When Ru2AlSi [P4/mmm] (1 + 1 superlattice) is calculated with optB86b-vdW, the bulk modulus K is 239 GPa.